DFT results

beta-Si3N4 in P63/m, C on N's site, 2c (on the threefold axis) N site, neutral, 1 unpaired electron, 1e20 defects/cm³ by PBEsol (partly with r2SCAN force constants) + T-matrix and Boltzmann transport (remark: the same calculation in r2SCAN missed its lab check; leaves out scattering by the defect's spin or reorientation; this method makes the pure crystal's conductivity far too high) -> 300 K lattice thermal conductivity k_⊥c 100 W/m-K, lattice thermal conductivity along the c axis at 300 K 223 W/m-K
zinc-blende indium phosphide in F-43m, point defect Mg_{i}, defect charge +2, concentration 1e20 cm⁻³, carrier-phonon scattering not included by r2SCAN + T-matrix and Boltzmann transport (remark: this method missed its lab check on dopants that give free carriers; the defect's scattering is probably a little low) -> LTC at 300 K with the defect modelled as massless and altering only the interatomic force constants 31.9 W/m-K
β-silicon carbide, point defect Er_{Si}, q = -1, without phonon-carrier scattering by r2SCAN + T-matrix and Boltzmann transport (remark: this method missed its lab check on dopants that give free carriers; the defect's scattering is probably a little low) -> lattice thermal conductivity at 300 K for a defect concentration of 1 × 10¹⁷ cm⁻³ 500 W/m-K, phonon heat conductivity for 1 × 10¹⁸ defects per cubic centimetre at 300 K 473 W/m-K, k_L (300 K, defect conc. 1e19 cm⁻³) 367 W/m-K, κ_ph (T = 300 K, N_def = 1 × 10²⁰ cm⁻³) 168 W/m-K
alpha-gallium oxide in R-3c, O vacancy, neutral, defect concentration 1 × 10²⁰ cm⁻³ by PBEsol (partly with r2SCAN force constants) + T-matrix and Boltzmann transport (remark: the same calculation in r2SCAN missed its lab check; may not be converged in the phonon mesh; the change in the bonds probably reaches beyond the atoms calculated; a lower structure may have been missed; this charge state may not be the stable one) -> 300 K lattice thermal conductivity k_⊥c 13.2 W/m-K, lattice thermal conductivity along the c axis at 300 K 14.0 W/m-K
indium gallium zinc oxide in R3m, point defect As_{Ga}, ordered supercell, charge state 0, 1E+20 defects/cc, isotropic average by PBEsol (partly with r2SCAN force constants) + T-matrix and Boltzmann transport (remark: the same calculation in r2SCAN missed its lab check; the real, disordered material conducts heat much less well) -> phonon thermal conductivity k_ph at 300 K for a Casimir length of 20 nm 4.55 W/m-K, phonon thermal conductivity k_ph at 300 K for a Casimir length of 100 nm 7.27 W/m-K, phonon thermal conductivity k_ph at 300 K for a Casimir length of 1000 nm 11.8 W/m-K
wurtzite aluminum nitride in P63mc, point defect Pd_{Al}, neutral defect with 3 unpaired electrons, concentration 1 × 10²⁰ cm⁻³ by r2SCAN + T-matrix and Boltzmann transport (remark: this method missed its lab check; leaves out scattering by the defect's spin or reorientation) -> 300 K lattice thermal conductivity k_⊥c 132 W/m-K, lattice thermal conductivity along the c axis at 300 K 135 W/m-K
zinc-blende AlAs in F-43m, C on Al's site, charge +1, no free-carrier scattering, 1e20 defects/cm³ by HSE06 (partly with r2SCAN force constants) + T-matrix and Boltzmann transport (remark: the same calculation in r2SCAN missed its lab check on dopants that give free carriers) -> lattice thermal conductivity κ_L at 300 K in the mass-only approximation for defect scattering 91.2 W/m-K
zinc-blende AlP in F-43m, Ti on Al's site, charge +1, no free-carrier scattering by r2SCAN + T-matrix and Boltzmann transport (remark: this method missed its lab check on dopants that give free carriers; the defect's scattering is probably a little low) -> lattice thermal conductivity at 300 K for a defect concentration of 1 × 10¹⁷ cm⁻³ 106 W/m-K, phonon heat conductivity for 1 × 10¹⁸ defects per cubic centimetre at 300 K 105 W/m-K, k_L (300 K, defect conc. 1e19 cm⁻³) 95.5 W/m-K, κ_ph (T = 300 K, N_def = 1 × 10²⁰ cm⁻³) 59.7 W/m-K, lattice thermal conductivity at 300 K for a defect concentration of 1 × 10²¹ cm⁻³ 23.2 W/m-K
zinc-blende BP in F-43m, interstitial As, charge -1, no free-carrier scattering, 1e20 defects/cm³ by r2SCAN + T-matrix and Boltzmann transport (remark: this method missed its lab check on dopants that give free carriers) -> phonon thermal conductivity k_ph at 300 K for a Casimir length of 20 nm 24.0 W/m-K, phonon thermal conductivity k_ph at 300 K for a Casimir length of 100 nm 46.8 W/m-K, phonon thermal conductivity k_ph at 300 K for a Casimir length of 1000 nm 70.8 W/m-K
baddeleyite-type hafnium oxide, vanadium substituting for Hf, charge state +1, free-carrier scattering neglected, defect concentration 1 × 10²⁰ cm⁻³, directionally averaged by PBEsol (partly with r2SCAN force constants) + T-matrix and Boltzmann transport (remark: the same calculation in r2SCAN missed its lab check on dopants that give free carriers; the host's anharmonic force constants fit less well than usual) -> lattice thermal conductivity κ_L at 300 K in the mass-only approximation for defect scattering 12.4 W/m-K
bromellite (beryllium oxide), point defect Ge_{Be}, neutral defects, 1 × 10²⁰ cm⁻³, directionally averaged by r2SCAN + T-matrix and Boltzmann transport (remark: this method missed its lab check) -> lattice thermal conductivity κ_L at 300 K in the mass-only approximation for defect scattering 190 W/m-K, lattice thermal conductivity κ_L at 300 K including only the force-constant perturbation of the defect 134 W/m-K
α-Al2O3 in R-3c, Cu on Al's site, charge -2, Cu relaxed off the site, no free-carrier scattering, 1e20 defects/cm³, averaged over directions by HSE06 (partly with r2SCAN force constants) + T-matrix and Boltzmann transport (remark: the same calculation in r2SCAN missed its lab check on dopants that give free carriers; the defect's scattering is probably a little low; may not be converged in the phonon mesh) -> lattice thermal conductivity κ_L at 300 K including only the force-constant perturbation of the defect 29.6 W/m-K
wurtzite ZnO in P63mc, As on O's site, charge -1, no free-carrier scattering, 1e20 defects/cm³, averaged over directions by PBEsol (partly with r2SCAN force constants) + T-matrix and Boltzmann transport (remark: the same calculation in r2SCAN missed its lab check on dopants that give free carriers) -> lattice thermal conductivity κ_L at 300 K in the mass-only approximation for defect scattering 40.8 W/m-K
bixbyite In2O3 in Ia-3, Ag on In's site, C2-symmetric In site, neutral, 1e20 defects/cm³ by PBEsol (partly with r2SCAN force constants) + T-matrix and Boltzmann transport (remark: the same calculation in r2SCAN missed its lab check; the change in the bonds probably reaches beyond the atoms calculated) -> lattice thermal conductivity κ_L at 300 K in the mass-only approximation for defect scattering 12.8 W/m-K, lattice thermal conductivity κ_L at 300 K including only the force-constant perturbation of the defect 12.1 W/m-K
diamond cubic Si in Fd-3m, Ti on Si's site, neutral by HSE06 (partly with r2SCAN force constants) + T-matrix and Boltzmann transport (remark: the same calculation in r2SCAN missed its lab check; from a small supercell, whose images affect the defect strongly) -> lattice thermal conductivity at 300 K for a defect concentration of 1 × 10¹⁷ cm⁻³ 173 W/m-K, phonon heat conductivity for 1 × 10¹⁸ defects per cubic centimetre at 300 K 168 W/m-K, k_L (300 K, defect conc. 1e19 cm⁻³) 139 W/m-K, κ_ph (T = 300 K, N_def = 1 × 10²⁰ cm⁻³) 78.0 W/m-K
rutile tin dioxide, point defect Mg_{Sn}, defect charge -2, concentration 1e20 cm⁻³, carrier-phonon scattering not included by PBEsol (partly with r2SCAN force constants) + T-matrix and Boltzmann transport (remark: the same calculation in r2SCAN missed its lab check on dopants that give free carriers; the defect's scattering is probably a little low) -> 300 K lattice thermal conductivity k_⊥c 27.3 W/m-K, lattice thermal conductivity along the c axis at 300 K 37.6 W/m-K
zinc-blende GaAs in F-43m, C on Ga's site, neutral, 1 unpaired electron by r2SCAN + T-matrix and Boltzmann transport (remark: this method missed its lab check; leaves out scattering by the defect's spin or reorientation; the change in the bonds probably reaches beyond the atoms calculated) -> lattice thermal conductivity at 300 K for a defect concentration of 1 × 10¹⁷ cm⁻³ 42.5 W/m-K, phonon heat conductivity for 1 × 10¹⁸ defects per cubic centimetre at 300 K 42.2 W/m-K, k_L (300 K, defect conc. 1e19 cm⁻³) 39.4 W/m-K, κ_ph (T = 300 K, N_def = 1 × 10²⁰ cm⁻³) 26.1 W/m-K, lattice thermal conductivity at 300 K for a defect concentration of 1 × 10²¹ cm⁻³ 10.2 W/m-K
c-boron arsenide, point defect Ni_{i}, neutral, defect concentration 1 × 10²⁰ cm⁻³ by r2SCAN + T-matrix and Boltzmann transport (remark: this method missed its lab check; rough, as an atom is too loosely held to be harmonic) -> phonon thermal conductivity k_ph at 300 K for a Casimir length of 20 nm 21.5 W/m-K, phonon thermal conductivity k_ph at 300 K for a Casimir length of 100 nm 69.0 W/m-K, phonon thermal conductivity k_ph at 300 K for a Casimir length of 1000 nm 156 W/m-K
cubic diamond (carbon), point defect W_{C}, charge-neutral, N↑ − N↓ = 2 by r2SCAN + T-matrix and Boltzmann transport (remark: this method missed its lab check; leaves out scattering by the defect's spin or reorientation) -> lattice thermal conductivity at 300 K for a defect concentration of 1 × 10¹⁷ cm⁻³ 2320 W/m-K, phonon heat conductivity for 1 × 10¹⁸ defects per cubic centimetre at 300 K 2150 W/m-K, k_L (300 K, defect conc. 1e19 cm⁻³) 1370 W/m-K, κ_ph (T = 300 K, N_def = 1 × 10²⁰ cm⁻³) 398 W/m-K
zinc-blende GeSi in F-43m, In on Si's site, ordered model, charge -1, no free-carrier scattering, 1e20 defects/cm³ by PBEsol (partly with r2SCAN force constants) + T-matrix and Boltzmann transport (remark: the same calculation in r2SCAN missed its lab check on dopants that give free carriers; the real, disordered material conducts heat much less well) -> phonon thermal conductivity k_ph at 300 K for a Casimir length of 20 nm 7.47 W/m-K, phonon thermal conductivity k_ph at 300 K for a Casimir length of 100 nm 15.0 W/m-K, phonon thermal conductivity k_ph at 300 K for a Casimir length of 1000 nm 25.4 W/m-K